Relaxed structures from a DFT study of interstitial O near the interface of amorphous Al2O3 on amorphous SiO2

They can include metastable forms and reference structures, such as a clean host or a free molecule. Learned potentials proposed many of the starting structures, and made any amorphous part.

A periodic cell (Al52O149Si35, charge +1, net moment 1 μB), relaxed in r2SCAN:
236
Lattice="11 0 0 0 11 0 0 0 24.3453" pbc="T T T"
Al 2.397 8.402 0.032
Al 5.365 1 0.124
Al 2.511 2.906 0.132
O 2.884 6.339 0.186
Si 7.136 7.412 0.229
O 1.058 1.949 0.361
Si 8.915 5.153 0.404
O 4.201 8.703 0.353
O 4.087 2.161 0.502
Al 6.013 4.809 0.569
O 2.382 10.288 0.589
Al 0.878 0.211 0.741
Al 10.532 2.809 0.835
O 7.666 4.346 1.133
O 9.461 1.533 1.17
O 6.079 6.538 1.163
Al 9.857 7.76 1.212
O 8.098 8.307 1.232
O 9.557 6.037 1.645
Al 3.838 10.012 1.597
O 5.142 0.189 1.73
O 1.867 7.988 1.683
O 2.648 3.704 1.763
Al 2.392 6.307 1.916
O 5.45 4.109 2.069
Al 4.183 2.949 2.171
O 10.931 3.544 2.395
Al 8.515 1.262 2.55
O 0.621 10.86 2.493
O 10.518 8.527 2.585
Al 7.419 9.09 2.809
O 7.502 10.832 2.769
Al 5.447 6.769 2.895
Al 1.26 9.187 2.852
Al 7.143 4.104 2.984
Al 10.332 5.145 2.988
O 1.212 5.536 2.97
O 5.813 8.456 2.953
O 7.096 2.268 3.094
Al 5.936 0.858 3.244
Al 1.53 3.675 3.191
O 3.702 6.428 3.158
O 3.069 9.866 3.169
O 4.427 1.99 3.627
O 8.769 4.372 3.692
Al 0.323 0.87 3.905
O 1.664 1.987 3.895
O 6.378 5.612 3.923
O 9.601 1.347 3.96
O 8.393 8.389 4.078
O 10.171 6.265 4.327
Al 10.199 7.994 4.31
O 2.773 4.057 4.439
O 0.973 8.561 4.499
Al 3.027 5.753 4.735
Al 3.869 10.28 4.668
O 5.554 10.82 4.662
Al 3.17 2.331 4.983
Al 9.13 5.187 5.335
Al 9.403 2.372 5.391
O 10.874 3.31 5.4
O 0.25 10.896 5.45
O 3.009 0.528 5.601
O 3.562 8.8 5.611
Al 6.217 5.943 5.743
O 4.397 5.716 5.801
Al 7.883 8.216 5.779
Al 1.873 8.333 5.943
O 8.008 6.392 6.012
O 8.377 3.648 6.071
O 1.98 6.589 6.082
O 7.975 10.035 6.108
Al 6.501 0.027 6.198
O 6.107 7.728 6.17
O 9.842 8.341 6.18
Al 9.697 10.427 6.421
Al 1.601 0.149 6.572
O 6.537 1.668 6.577
O 9.491 1.232 6.73
O 3.536 2.958 6.7
O 10.299 5.47 6.73
Al 4.728 8.527 6.887
Al 10.988 3.916 7.007
O 6.089 4.606 7.026
Al 7.085 3.164 7.124
Al 4.323 4.567 7.245
O 5.596 10.005 7.25
O 1.686 9.507 7.341
Al 9.806 6.928 7.569
O 1.269 1.445 7.703
O 1.549 4.234 7.679
Al 1.828 5.954 7.774
Al 2.508 2.803 8.241
O 10.114 10.471 8.177
Al 10.505 1.299 8.315
O 3.524 5.906 8.31
O 10.143 3.098 8.369
O 0.456 6.96 8.444
O 8.747 8.11 8.517
O 4.002 8.763 8.529
O 8.675 5.69 8.725
O 7.345 3.269 8.94
O 4.235 3.668 8.999
Al 2.426 9.385 8.997
Al 5.691 9.642 8.987
Al 8.907 9.713 9.196
Al 8.956 4.042 9.258
O 7.31 10.42 9.318
Al 7.696 6.987 9.361
O 6.213 7.945 9.639
O 5.042 0.145 9.722
Al 5.83 3.671 9.819
O 1.925 2.713 9.939
O 2.421 10.846 9.973
Al 3.711 5.335 10.093
O 10.817 0.999 10.177
O 1.766 5.434 10.181
Al 0.719 6.862 10.201
O 1.898 8.208 10.296
O 5.656 5.324 10.379
Al 6.659 0.665 10.518
Al 1.571 1.221 10.807
O 9.729 4.174 10.835
O 9.477 9.821 10.834
O 8.292 1.216 10.97
O 5.913 2.445 11.114
O 7.832 6.786 11.121
O 3.995 6.856 11.122
Al 4.014 10.825 11.113
Si 9.644 0.375 11.209
Al 5.829 7.001 11.21
O 10.405 7.208 11.243
Al 1.538 3.944 11.276
Si 2.923 7.976 11.619
O 3.317 4.149 11.703
O 3.7 9.307 11.879
O 5.799 10.94 11.946
O 3.07 0.968 12.078
Si 9.065 7.257 12.056
O 0.929 2.353 12.187
O 7.55 4.031 12.278
Si 9.137 4.132 12.3
Si 6.383 2.988 12.621
O 0.843 4.942 12.587
O 10.209 0.562 12.716
O 1.98 7.36 12.758
O 6.061 7.777 12.773
O 9.258 5.734 13.025
O 8.615 8.257 13.2
Si 10.802 1.952 13.316
Si 3.673 4.029 13.305
O 9.711 3.133 13.369
O 5.284 3.908 13.361
Si 6.083 0.267 13.506
O 6.831 1.724 13.522
Si 1.592 5.977 13.556
Si 3.226 1.092 13.714
Si 7.078 8.442 13.823
O 3.102 2.679 14.015
O 3.005 5.299 14.06
O 6.923 10.049 14.104
O 4.644 0.49 14.197
O 8.609 5.684 14.222
O 2.11 0.2 14.45
O 0.587 6.414 14.725
O 0.152 1.745 14.861
O 7.009 7.765 15.274
Si 1.059 0.632 15.613
Si 10.985 6.539 16.212
O 0.22 10.387 16.151
O 10.338 8.004 16.44
O 9.817 5.434 16.462
O 1.849 1.314 16.814
Si 6.86 7.861 16.88
O 1.178 6.286 17.249
O 5.402 7.283 17.253
O 7.082 9.433 17.325
Si 10.679 9.351 17.272
O 7.813 6.739 17.549
O 8.158 1.196 17.613
O 1.721 3.746 17.653
Si 8.844 5.527 17.778
O 3.204 8.318 17.914
O 8.199 4.025 17.968
Si 1.881 2.224 18.131
O 9.438 9.978 18.066
Si 7.962 10.603 18.1
Si 1.876 5.237 18.247
O 3.432 5.683 18.279
Si 4.218 7.111 18.305
O 0.721 8.992 18.432
Si 8.012 2.527 18.605
O 3.309 2.009 18.863
O 9.763 6.085 18.993
Si 2.212 8.997 18.988
O 0.751 1.718 19.2
O 6.522 2.297 19.234
O 2.641 10.511 19.239
O 7.292 10.783 19.574
O 1.118 5.229 19.686
Si 3.337 0.782 19.926
O 9.057 2.427 19.862
O 4.722 7.274 19.851
O 4.839 0.405 20.242
Si 6.336 0.968 20.168
Si 10.685 5.733 20.283
O 2.333 8.111 20.339
Si 0.799 1.391 20.809
O 9.729 4.7 21.068
Si 3.662 7.522 21.062
O 2.382 1.205 21.19
Si 9.594 3.13 21.238
O 10.953 0.107 21.277
O 0.018 6.824 21.387
O 0.094 2.614 21.587
O 6.631 1.373 21.674
O 3.371 6.19 21.911
O 4.293 8.634 22.049
O 9.921 8.96 22.119
O 8.592 2.827 22.465
Si 10.098 10.501 22.533
Si 0.026 7.87 22.604
O 8.662 0.208 22.729
Si 7.726 1.512 22.837
O 1.532 8.367 22.909
O 2.495 4.063 23.239
Si 3.435 5.358 23.291
Si 5.061 9.149 23.339
O 5.138 10.721 23.362
O 6.472 8.359 23.489
O 4.966 4.904 23.592
O 8.018 6.227 23.868
O 10.51 7.348 24.047
O 10.832 10.507 23.956
O 6.896 1.732 24.204
O 10.032 4.181 24.216

A periodic cell (Al52O149Si35, charge +2), relaxed in r2SCAN:
236
Lattice="11 0 0 0 11 0 0 0 24.3453" pbc="T T T"
Al 2.39 8.391 0.044
Al 5.339 0.988 0.137
Al 2.493 2.904 0.125
O 2.867 6.34 0.185
Si 7.104 7.422 0.229
O 1.043 1.94 0.364
Si 8.883 5.162 0.399
O 4.193 8.688 0.368
O 4.071 2.166 0.5
Al 5.985 4.824 0.559
O 2.382 10.276 0.594
Al 0.886 0.199 0.756
Al 10.518 2.809 0.815
O 7.638 4.343 1.122
O 9.45 1.534 1.18
O 6.052 6.546 1.168
Al 9.821 7.779 1.226
O 8.063 8.32 1.234
O 9.514 6.052 1.642
Al 3.833 9.992 1.617
O 5.118 0.19 1.746
O 1.849 7.978 1.69
O 2.613 3.696 1.766
Al 2.372 6.298 1.917
O 5.42 4.117 2.058
Al 4.158 2.951 2.166
O 10.886 3.536 2.392
O 0.617 10.844 2.501
Al 8.491 1.258 2.558
O 10.503 8.525 2.603
Al 7.387 9.09 2.825
O 7.48 10.834 2.783
O 1.151 5.522 2.921
Al 5.411 6.774 2.901
Al 1.255 9.17 2.874
Al 7.099 4.107 2.97
Al 10.309 5.156 2.961
O 5.775 8.462 2.958
O 7.08 2.277 3.096
Al 1.494 3.67 3.195
O 3.665 6.415 3.179
O 3.055 9.848 3.183
Al 5.912 0.865 3.258
O 4.405 2.004 3.627
O 8.736 4.422 3.67
Al 0.306 0.843 3.911
O 1.626 1.988 3.901
O 6.352 5.605 3.919
O 9.591 1.35 3.957
O 8.368 8.372 4.081
O 10.154 6.261 4.324
Al 10.18 8.006 4.329
O 2.724 4.065 4.446
O 0.965 8.533 4.518
Al 3.858 10.261 4.685
O 5.536 10.832 4.677
Al 3.021 5.748 4.784
Al 3.149 2.324 4.979
Al 9.116 5.178 5.347
Al 9.404 2.343 5.407
O 10.854 3.329 5.388
O 0.232 10.88 5.452
O 2.984 0.521 5.588
O 3.553 8.783 5.626
O 4.403 5.691 5.814
Al 6.214 5.935 5.754
Al 7.869 8.208 5.796
O 8.378 3.631 6.04
O 7.994 6.379 5.997
Al 1.864 8.315 5.976
O 1.986 6.572 6.127
O 7.97 10.03 6.103
Al 6.497 0.018 6.212
O 6.094 7.72 6.164
O 9.831 8.337 6.18
Al 9.691 10.4 6.449
Al 1.589 0.14 6.579
O 6.579 1.663 6.59
O 9.5 1.218 6.74
O 3.534 2.943 6.675
O 10.289 5.467 6.717
Al 4.721 8.513 6.905
Al 10.996 3.914 7.018
O 6.104 4.586 7.012
Al 7.118 3.166 7.153
Al 4.342 4.536 7.261
O 1.674 9.508 7.35
O 5.593 9.993 7.255
Al 9.819 6.923 7.607
O 1.263 1.453 7.687
O 1.568 4.224 7.664
Al 1.849 5.94 7.858
Al 2.526 2.786 8.247
O 10.116 10.473 8.195
Al 10.516 1.303 8.344
O 3.562 5.877 8.324
O 10.135 3.104 8.361
O 0.46 6.967 8.442
O 8.755 8.123 8.511
O 3.985 8.758 8.532
O 8.724 5.695 8.738
O 7.373 3.294 8.948
O 4.253 3.61 8.958
Al 2.416 9.398 9.015
Al 5.693 9.625 9.001
Al 8.92 9.711 9.235
Al 8.994 4.047 9.339
O 7.31 10.4 9.33
Al 7.733 6.995 9.389
O 6.211 7.924 9.599
O 5.041 0.146 9.699
Al 5.838 3.66 9.813
O 1.918 2.716 9.928
O 2.416 10.874 9.964
Al 3.724 5.335 10.123
O 1.756 5.455 10.118
O 10.825 1.032 10.186
Al 0.674 6.886 10.223
O 1.887 8.214 10.3
O 5.622 5.303 10.366
Al 6.651 0.675 10.504
Al 1.571 1.239 10.833
O 8.283 1.243 10.922
O 9.817 4.165 10.876
O 9.488 9.881 10.856
O 5.909 2.432 11.091
O 7.776 6.762 11.127
O 3.995 6.862 11.12
Al 4.016 10.857 11.103
Si 9.639 0.434 11.219
Al 1.504 3.956 11.237
Al 5.848 6.985 11.194
O 10.316 7.28 11.164
Si 2.936 7.997 11.605
O 3.31 4.153 11.654
O 3.716 9.328 11.836
O 5.785 10.968 11.933
O 3.043 0.96 12.093
Si 9.054 7.091 12.131
O 0.932 2.401 12.195
O 7.606 4.008 12.18
Si 9.185 4.307 12.367
O 0.905 5.028 12.522
Si 6.438 3.008 12.574
O 10.182 0.645 12.726
O 6.017 7.832 12.735
O 2.007 7.422 12.778
O 9.271 5.77 13.03
O 8.591 8.259 13.147
Si 3.711 4.035 13.25
Si 10.781 2.035 13.324
O 5.319 3.929 13.291
O 9.729 3.228 13.406
Si 6.088 0.304 13.487
O 6.845 1.748 13.504
Si 1.663 6.011 13.532
Si 3.227 1.108 13.728
Si 7.084 8.49 13.733
O 3.133 2.704 13.992
O 3.075 5.321 14.005
O 6.944 10.088 14.063
O 4.651 0.504 14.194
O 2.126 0.234 14.511
O 0.697 6.37 14.75
O 0.162 1.791 14.864
O 6.936 7.843 15.226
Si 1.024 0.661 15.626
O 0.139 10.427 16.145
Si 0.029 6.518 16.184
O 9.845 5.417 16.427
O 10.387 7.984 16.363
Si 6.646 8.207 16.75
O 1.764 1.297 16.889
O 5.347 7.426 17.243
Si 10.629 9.335 17.22
O 6.829 9.761 17.161
O 1.152 6.287 17.303
O 8.281 1.145 17.648
O 7.566 6.085 17.621
O 7.885 7.441 17.649
O 1.752 3.754 17.677
Si 9.034 5.268 17.808
O 3.121 8.365 17.92
O 8.486 3.784 18.006
O 9.274 9.777 17.957
Si 7.914 10.605 18.07
Si 1.879 2.233 18.175
Si 1.905 5.244 18.263
O 3.45 5.725 18.258
Si 4.166 7.186 18.303
O 0.642 9.054 18.433
Si 8.129 2.378 18.709
O 3.319 1.991 18.877
O 9.814 6.036 18.984
Si 2.128 9.026 19.009
O 0.766 1.808 19.301
O 6.6 2.237 19.258
O 2.578 10.523 19.321
O 7.293 10.725 19.572
O 1.171 5.226 19.722
O 4.673 7.344 19.845
Si 3.342 0.781 19.957
O 9.097 2.251 20.014
O 4.845 0.369 20.233
Si 6.348 0.911 20.188
Si 10.723 5.687 20.304
O 2.259 8.104 20.34
Si 0.843 1.409 20.889
O 9.759 4.616 21.02
Si 3.604 7.544 21.063
O 2.433 1.243 21.245
O 0.031 0.084 21.313
Si 9.611 3.069 21.331
O 10.977 6.776 21.427
O 6.633 1.316 21.697
O 0.098 2.563 21.746
O 3.34 6.196 21.9
O 4.228 8.645 22.066
O 9.928 8.961 22.107
O 8.552 2.846 22.527
Si 10.126 10.497 22.539
Si 0.004 7.852 22.616
O 8.706 0.231 22.722
Si 7.719 1.494 22.864
O 1.509 8.347 22.926
O 2.469 4.069 23.24
Si 3.412 5.364 23.282
Si 5.028 9.148 23.343
O 5.101 10.718 23.37
O 6.443 8.359 23.477
O 4.944 4.912 23.578
O 7.983 6.233 23.865
O 10.819 10.48 23.987
O 10.463 7.362 24.055
O 6.893 1.681 24.235
O 10.018 4.2 24.221

A periodic cell (Al52O149Si35, charge +2), relaxed in r2SCAN:
236
Lattice="11 0 0 0 11 0 0 0 24.3453" pbc="T T T"
Al 2.374 8.484 0.03
Al 5.395 1.041 0.113
Al 2.492 2.914 0.089
O 2.865 6.386 0.196
Si 7.102 7.48 0.221
O 1.015 1.978 0.295
O 4.166 8.802 0.3
O 4.107 2.215 0.441
Si 8.856 5.221 0.406
Al 5.948 4.884 0.564
O 2.319 10.359 0.569
Al 0.787 0.251 0.715
Al 10.499 2.848 0.772
O 7.602 4.394 1.1
O 9.504 1.518 1.18
O 6.045 6.603 1.158
Al 9.826 7.806 1.217
O 8.074 8.374 1.216
Al 3.782 10.094 1.571
O 5.106 0.243 1.714
O 2.599 3.665 1.739
O 9.467 6.1 1.66
O 1.867 8.062 1.683
Al 2.357 6.38 1.908
Al 4.156 2.965 2.134
O 5.391 4.164 2.055
O 10.869 3.562 2.365
Al 8.473 1.291 2.523
O 0.573 10.896 2.476
O 10.501 8.562 2.586
Al 7.387 9.127 2.808
O 7.463 10.87 2.762
Al 10.297 5.182 2.942
O 1.14 5.553 2.868
Al 5.405 6.819 2.899
Al 1.238 9.24 2.857
Al 7.078 4.145 2.959
O 5.781 8.499 2.956
O 7.061 2.314 3.062
Al 5.899 0.896 3.237
Al 1.486 3.697 3.15
O 3.655 6.465 3.167
O 3.037 9.93 3.153
O 4.386 2.029 3.605
O 8.72 4.446 3.653
Al 0.267 0.893 3.891
O 9.547 1.383 3.942
O 1.598 2.024 3.889
O 6.337 5.638 3.912
O 8.367 8.401 4.059
O 10.151 6.285 4.308
Al 10.176 8.033 4.306
O 2.707 4.1 4.407
O 0.954 8.583 4.494
Al 3.84 10.309 4.661
O 5.521 10.869 4.657
Al 3.019 5.776 4.755
Al 3.121 2.358 4.954
Al 9.096 5.203 5.322
Al 9.358 2.362 5.397
O 10.817 3.33 5.384
O 0.2 10.921 5.431
O 2.961 0.556 5.572
O 3.538 8.821 5.588
Al 6.194 5.96 5.746
O 4.382 5.72 5.809
Al 7.849 8.234 5.766
Al 1.853 8.354 5.943
O 8.344 3.663 6.028
O 7.981 6.408 5.988
O 1.968 6.606 6.073
O 6.075 7.748 6.129
O 7.948 10.051 6.084
Al 6.478 0.046 6.193
O 9.819 8.361 6.156
Al 9.667 10.425 6.431
Al 1.56 0.174 6.555
O 6.558 1.688 6.581
O 3.491 2.978 6.647
O 9.459 1.239 6.731
O 10.277 5.484 6.686
Al 4.7 8.54 6.869
Al 10.949 3.919 7.011
O 6.075 4.614 7.012
Al 7.089 3.193 7.148
Al 4.31 4.55 7.248
O 5.568 10.018 7.231
O 1.646 9.536 7.317
O 1.519 4.241 7.647
Al 9.807 6.949 7.559
O 1.227 1.475 7.676
Al 1.81 5.957 7.773
Al 2.486 2.812 8.235
O 10.091 10.491 8.179
Al 10.48 1.319 8.333
O 3.494 5.862 8.316
O 10.09 3.117 8.358
O 0.451 6.988 8.392
O 8.753 8.137 8.486
O 3.945 8.772 8.495
O 8.713 5.696 8.697
O 7.326 3.311 8.948
O 4.201 3.584 8.934
Al 2.375 9.407 8.985
Al 5.666 9.625 8.964
Al 8.907 9.72 9.226
Al 8.951 4.057 9.336
Al 7.718 6.997 9.318
O 7.282 10.372 9.339
O 6.17 7.884 9.476
O 5.014 0.13 9.692
Al 5.773 3.637 9.804
O 1.862 2.751 9.916
O 2.379 10.887 9.933
Al 3.625 5.321 10.117
O 10.787 1.054 10.176
O 1.68 5.459 10.156
Al 0.634 6.898 10.171
O 5.527 5.277 10.345
O 1.825 8.238 10.282
Al 6.618 0.655 10.504
Al 1.538 1.264 10.804
O 9.49 9.896 10.841
O 8.241 1.24 10.916
O 9.751 4.17 10.884
Al 5.761 6.963 11.044
O 5.863 2.416 11.09
O 7.709 6.73 11.054
O 3.915 6.881 11.059
O 10.251 7.259 11.083
Al 3.964 10.845 11.074
Si 9.608 0.448 11.213
Al 1.428 3.975 11.263
Si 2.858 7.999 11.598
O 3.244 4.165 11.662
O 3.614 9.344 11.849
O 5.75 10.936 11.931
O 3.034 1.008 12.031
Si 8.994 7.074 12.044
O 0.884 2.403 12.183
O 7.544 3.999 12.206
Si 9.122 4.314 12.376
O 5.917 7.915 12.515
Si 6.378 2.99 12.58
O 0.839 5.001 12.601
O 10.127 0.668 12.729
O 1.942 7.397 12.769
O 9.191 5.798 13.005
O 8.52 8.3 13.003
Si 10.739 2.056 13.323
O 5.252 3.902 13.296
Si 3.644 4.036 13.257
O 9.682 3.245 13.416
Si 6.011 0.289 13.488
O 6.785 1.721 13.508
Si 6.998 8.526 13.491
Si 1.595 6.012 13.586
Si 3.162 1.111 13.671
O 3.059 2.697 13.981
O 3.026 5.323 14.028
O 6.827 10.029 14.082
O 4.571 0.498 14.176
O 2.022 0.201 14.354
O 0.673 6.407 14.838
O 0.152 1.831 14.859
O 6.694 7.545 14.869
Si 1.014 0.654 15.548
O 7.586 7.97 15.825
O 0.073 10.483 16.109
Si 0.045 6.517 16.31
O 9.762 5.543 16.548
O 10.511 8.018 16.599
O 1.927 1.222 16.736
Si 10.758 9.442 17.306
O 1.177 6.126 17.381
O 5.525 7.135 17.353
Si 6.975 7.8 17.419
O 8.25 1.134 17.786
O 1.627 3.579 17.754
O 3.177 8.003 17.789
O 7.064 9.37 17.834
O 8.32 3.964 18.039
Si 8.973 5.458 17.962
Si 1.874 2.037 18.114
O 7.915 6.694 18.072
O 3.511 5.434 18.245
O 9.498 9.903 18.205
Si 1.925 5.058 18.319
Si 4.235 6.886 18.295
O 0.952 9.332 18.367
Si 8.065 10.598 18.391
Si 8.116 2.505 18.72
Si 2.42 8.956 18.843
O 3.275 1.894 18.915
O 3.306 10.286 18.969
O 0.737 1.349 19.075
O 9.963 5.84 19.169
O 6.608 2.348 19.314
O 1.33 5.1 19.836
O 4.685 7.165 19.84
Si 3.472 0.6 19.873
O 7.424 10.886 19.864
O 9.149 2.407 19.985
O 2.363 8.177 20.268
Si 6.43 1.106 20.35
O 4.933 0.586 20.481
Si 10.893 5.551 20.456
Si 0.794 1.065 20.687
O 2.321 0.628 21.035
Si 3.649 7.556 21.04
O 10.693 0.02 21.227
Si 9.857 2.948 21.349
O 9.987 4.532 21.326
O 0.395 2.435 21.439
O 0.173 6.722 21.49
O 6.785 1.66 21.802
O 3.309 6.273 21.937
O 4.325 8.693 21.971
O 9.89 8.809 22.146
Si 9.961 10.367 22.531
Si 0.076 7.815 22.646
O 9.07 2.435 22.672
O 8.46 10.916 22.799
O 1.54 8.45 22.89
Si 7.851 1.403 22.976
O 2.459 4.112 23.235
Si 3.395 5.411 23.293
Si 5.047 9.222 23.288
O 5.168 10.794 23.313
O 6.441 8.411 23.473
O 4.933 4.962 23.567
O 8.001 6.309 23.858
O 10.757 10.499 23.922
O 10.601 7.344 24.119
O 9.986 4.262 24.234
O 7.004 1.667 24.328

A periodic cell (Al52O149Si35, charge +2), relaxed in r2SCAN:
236
Lattice="11 0 0 0 11 0 0 0 24.3453" pbc="T T T"
Al 5.368 1.042 0.123
Al 2.46 2.88 0.136
Al 2.36 8.462 0.051
Si 7.071 7.468 0.223
O 0.98 1.949 0.305
O 2.842 6.365 0.252
Si 8.838 5.216 0.398
O 4.158 8.782 0.385
O 4.074 2.194 0.471
Al 5.924 4.874 0.558
O 2.31 10.344 0.57
Al 0.775 0.226 0.73
Al 10.476 2.841 0.778
O 7.584 4.395 1.105
O 9.454 1.531 1.173
O 6.016 6.594 1.163
Al 9.797 7.808 1.224
O 8.041 8.364 1.22
Al 3.768 10.104 1.592
O 5.107 0.241 1.729
O 9.457 6.09 1.656
O 1.836 8.051 1.7
O 2.576 3.633 1.778
Al 2.341 6.379 1.952
O 5.379 4.152 2.057
Al 4.144 2.957 2.156
O 10.864 3.55 2.369
Al 8.48 1.287 2.548
O 0.572 10.888 2.488
O 10.488 8.562 2.591
Al 7.381 9.122 2.823
O 7.469 10.866 2.771
Al 10.289 5.172 2.935
O 1.13 5.534 2.893
Al 5.401 6.814 2.905
Al 1.23 9.233 2.871
Al 7.077 4.142 2.952
O 5.78 8.491 2.988
O 7.068 2.312 3.071
Al 5.908 0.897 3.246
Al 1.47 3.682 3.194
O 3.653 6.462 3.189
O 3.029 9.932 3.17
O 4.4 2.022 3.622
O 8.721 4.441 3.656
Al 0.287 0.88 3.906
O 1.615 2.006 3.913
O 6.349 5.635 3.904
O 9.57 1.377 3.954
O 8.373 8.403 4.069
O 10.15 6.284 4.295
Al 10.181 8.029 4.311
O 2.713 4.087 4.432
O 0.966 8.561 4.499
Al 3.864 10.302 4.665
O 5.544 10.865 4.664
Al 3.048 5.758 4.772
Al 3.148 2.35 4.972
Al 9.121 5.205 5.326
Al 9.399 2.374 5.399
O 10.853 3.355 5.359
O 0.236 10.906 5.436
O 2.995 0.549 5.584
O 3.57 8.817 5.595
Al 6.228 5.958 5.743
O 4.425 5.69 5.8
Al 7.878 8.234 5.781
Al 1.883 8.345 5.943
O 8.394 3.669 6.039
O 8.003 6.406 5.977
O 2.017 6.601 6.076
O 7.984 10.058 6.088
Al 6.513 0.053 6.191
O 6.105 7.743 6.152
O 9.846 8.356 6.157
Al 9.701 10.44 6.429
Al 1.596 0.163 6.562
O 6.599 1.695 6.57
O 9.508 1.254 6.731
O 3.555 2.965 6.66
O 10.321 5.5 6.673
Al 4.736 8.553 6.877
Al 0.006 3.94 6.991
O 6.132 4.618 7.015
Al 7.138 3.192 7.148
Al 4.373 4.541 7.25
O 5.614 10.026 7.235
O 1.694 9.528 7.325
O 1.581 4.244 7.631
Al 9.872 6.958 7.565
O 1.279 1.48 7.668
Al 1.894 5.954 7.778
Al 2.541 2.81 8.223
O 10.148 10.502 8.166
Al 10.534 1.335 8.321
O 10.158 3.135 8.344
O 3.583 5.879 8.302
O 0.531 6.99 8.377
O 8.801 8.143 8.481
O 4.008 8.78 8.507
O 8.767 5.704 8.678
O 7.393 3.311 8.943
O 4.275 3.609 8.947
Al 2.44 9.412 8.988
Al 5.727 9.636 8.97
Al 8.967 9.729 9.213
Al 9.014 4.069 9.322
Al 7.76 6.999 9.302
O 7.346 10.387 9.327
O 6.234 7.912 9.523
O 5.083 0.154 9.688
Al 5.853 3.649 9.808
O 1.947 2.748 9.909
O 2.446 10.887 9.94
Al 3.733 5.329 10.104
O 1.792 5.454 10.123
Al 0.749 6.89 10.146
O 10.863 1.08 10.158
O 5.63 5.292 10.346
O 1.926 8.231 10.282
Al 6.693 0.674 10.49
Al 1.611 1.267 10.801
O 9.585 9.923 10.808
O 8.316 1.263 10.886
O 9.806 4.189 10.873
O 7.801 6.723 11.035
O 10.35 7.255 11.008
O 5.951 2.435 11.098
O 4.019 6.873 11.088
Al 5.866 6.97 11.098
Al 4.043 10.854 11.072
Si 9.681 0.473 11.186
Al 1.535 3.976 11.248
Si 2.96 8.001 11.598
O 3.341 4.158 11.656
O 3.735 9.338 11.834
O 5.843 10.943 11.92
O 3.109 1 12.039
Si 9.109 7.094 11.976
O 0.969 2.411 12.174
O 7.628 4.028 12.244
Si 9.208 4.347 12.374
Si 6.468 3.004 12.589
O 0.932 5.022 12.556
O 6.069 7.867 12.617
O 10.187 0.696 12.705
O 2.036 7.413 12.77
O 8.692 8.404 12.836
O 9.294 5.847 12.979
Si 10.815 2.072 13.308
O 5.338 3.905 13.309
Si 3.731 4.031 13.254
O 9.791 3.289 13.414
Si 6.109 0.295 13.476
O 6.879 1.729 13.504
Si 7.215 8.564 13.462
Si 1.688 6.014 13.559
Si 3.252 1.105 13.679
O 3.147 2.692 13.983
O 3.11 5.321 14.013
O 6.96 10.05 14.057
O 4.669 0.492 14.168
O 2.12 0.196 14.374
O 0.214 1.804 14.839
O 0.764 6.389 14.807
O 7.522 7.651 14.881
Si 1.063 0.622 15.534
O 6.39 7.837 15.637
O 0.132 10.418 16.041
Si 0.081 6.477 16.251
O 9.883 5.398 16.467
O 10.47 7.96 16.481
O 1.91 1.2 16.762
Si 10.717 9.377 17.209
Si 6.793 7.767 17.298
O 1.187 6.154 17.374
O 7.953 6.72 17.537
O 7.015 9.34 17.638
O 8.179 1.128 17.666
O 1.562 3.575 17.746
O 5.485 6.978 17.722
Si 8.931 5.447 17.779
O 8.244 3.966 17.932
O 3.16 7.993 17.938
O 9.434 9.893 18.042
Si 1.838 2.041 18.12
Si 7.998 10.572 18.235
O 0.838 9.208 18.338
Si 1.812 5.046 18.355
O 3.395 5.4 18.46
Si 4.126 6.84 18.538
Si 8.047 2.497 18.612
O 3.247 1.929 18.916
Si 2.294 8.945 18.908
O 3.075 10.334 19.032
O 0.719 1.352 19.104
O 9.756 5.946 19.08
O 6.548 2.308 19.227
O 7.366 10.83 19.718
O 1.086 5.084 19.805
Si 3.399 0.644 19.895
O 9.082 2.398 19.879
O 4.542 7.162 20.068
Si 6.386 1.044 20.245
O 4.894 0.506 20.395
Si 10.664 5.61 20.384
O 2.208 8.208 20.354
Si 0.767 1.172 20.731
O 2.309 0.8 21.109
O 9.728 4.588 21.215
Si 3.449 7.577 21.188
O 10.718 0.105 21.325
Si 9.724 2.997 21.256
O 0.286 2.567 21.382
O 0.007 6.736 21.452
O 6.736 1.57 21.706
O 3.112 6.252 22.017
O 4.138 8.699 22.122
O 9.869 8.863 22.126
O 8.954 2.485 22.583
Si 10.996 7.81 22.634
Si 9.947 10.402 22.575
O 8.445 10.949 22.821
Si 7.781 1.418 22.912
O 1.481 8.377 22.931
O 2.405 4.077 23.29
Si 3.327 5.381 23.346
O 5.14 10.777 23.347
Si 5 9.209 23.354
O 6.393 8.386 23.468
O 4.881 4.96 23.575
O 7.956 6.29 23.855
O 10.713 10.453 23.986
O 10.488 7.332 24.09
O 9.958 4.244 24.223
O 6.934 1.729 24.251
